Calculated properties

DFT-r2SCAN predicts that GaSb (F$\bar{4}$3m, #216) (in tension along [110], other stresses relaxed) has a small-strain Young's modulus of 89 GPa.
a mean-field microkinetic model on RPBE//rev-vdW-DF2 (worse than guessing on published processes) gives thermal ALD of Ti5Si3 on Si/Ti-terminated Ti5Si3(0001) from Ti(CH3)2Cp2, then Si2H6 (doses: 10 Pa for 2 s then 100 Pa for 10 s, with 5 s purges) (remark: this model missed its lab check; the model has no sink for the precursor's carbon, so any that stays limits growth; no growth of Ti5Si3; that may be false, as this functional puts deposition too far uphill) a net growth per cycle (GPC) of Si at 400 °C of 0.00 atoms/nm² and a net growth per cycle (GPC) of Ti at 400 °C of 0.00 atoms/nm².
optB86b-vdW on r²SCAN geometries gives Bi on C's site in TaC (Fm-3m) (rich limits set by the pure elements or spontaneous vacancies, ignoring other compounds) (remark: not checked against measurements; may not be converged with the cell's size) a dissolution energy of Bi from bulk Bi (Ta-rich) of 9.63 eV and a dissolution energy of Bi from bulk Bi (C-rich) of 10.22 eV.
DFT-r2SCAN gives interstitial Cl in rhombohedral LaAlO3 (R-3c) a Q$_{Bader}$(Cl), q = +3 of 0.73 e.
rev-vdW-DF2 predicts that the reaction Ru(C6H6)(tmm)* + O* → Ru(CH2C(CH)CH2)(C6H6)* + OH* on Ru(0001) precovered with 10.1 O per nm² (1.59 nm² cell, tmm: trimethylenemethane) has a breaking C-H bond distance at the TS of 1.62 Å, a hydrogen-oxygen distance in the activated complex (bond being formed) of 1.25 Å, a magnitude of the imaginary vibrational wavenumber at the saddle point, slab kept rigid of 1267 cm⁻¹, a net charge on the adsorbate at the saddle point (Bader partitioning) of -0.27 e and a zero-point energy correction to the forward activation energy of -0.15 eV.
PBEsol ΔSCF on r²SCAN+rVV10 geometries gives a Cl atom (bonded to Mo; Cl-Mo 2.28 Å) of intact adsorbed MoOCl4 on bare monoclinic ZrO2(-111) (coverage 0.75 per nm²) (remark: its lab check passed, but had no case like this; partly dissociated, with a bond stretched by over 18%) a Cl 2p3/2 BE (vs. E$_{vac}$ of the adsorbate-free surface, one-point calibration to experiment) of 204.08 eV.
r²SCAN+rVV10 on rescaled r²SCAN geometries gives one F atom captured by the Si monovacancy in NiSi$_2$ (Fm$\bar{3}$m, #225) (remark: not checked against measurements) a common logarithm of the vacancy content per matrix atom that puts half of the F in F–vacancy complexes at 100 °C of -16.4, a common logarithm of the vacancy content per matrix atom that puts half of the F in F–vacancy complexes at 400 °C of -9.6 and a common logarithm of the vacancy content per matrix atom that puts half of the F in F–vacancy complexes at 800 °C of -6.4.
BEEF-vdW on rev-vdW-DF2 geometries gives an ordered monolayer of the carboxylic acid C12H25NO2 (R-COOH → RCOO* + ½ H2, R = 11-aminoundecyl) on clean NiAl(110) (3.46 molecules per nm², 2 per cell) (remark: this kind of calculation missed its lab check; such changes were mostly too negative) a work function change upon coating of -2.19 eV.
RPBE//r²SCAN+rVV10 predicts that the reaction O(surface) + H2S(g) → S(surface) + H2O(g) on initially bare tetragonal SrTiO3(001), SrO-ended, after replacing 14.9 O per nm² by S (1.21 nm² cell) (remark: not checked against measurements; a rebuilt layer, which a real surface needn't reach; the slab may be too thin) has an average reaction energy from zero to this coverage of 0.23 eV and a mean energy of reaction for raising the coverage from 9.9 per nm² to this value of 0.42 eV.
DFT (LDA) predicts that anatase TiO2 with 1 Sc for Ti and 1 Cl for O in 16 formula units (lowest arrangement found, stress-free, space group Pm, the ideal anatase cell's axes a ≤ b) (remark: the same calculation in PBEsol on the r2SCAN+rVV10 structure missed its lab check) has an aa component of the electronic dielectric tensor of 6.68, a high-frequency relative permittivity ε$_∞$ in the b direction of 6.59 and a high-frequency dielectric constant along c of 6.17.
ωB97X-D3(BJ) gives the transition state of the gas-phase protolysis Ir(cod)Cp + HI → Ir(cod)I + CpH (singlet path; cod: 1,5-cyclooctadiene) a breaking Ir–C bond length of 2.22 Å, an order of the breaking iridium-carbon bond from Mayer analysis of 1.98, a breaking H–I bond length of 2.44 Å, an order of the breaking hydrogen-iodine bond from Mayer analysis of 0.24, an Ir···I separation in the nascent bond of 3.98 Å and a forming-bond Ir-I Mayer BO of 0.13.
r²SCAN+rVV10 gives Sc/Mo co-doped orthorhombic Pbcn HfO$_2$ with 12.5% Sc and 6.25% Mo on the cation sites (stress-free, one quasi-random Hf26Sc4Mo2O64 cell) a unit-cell volume per cation site of 36.18 Å^3.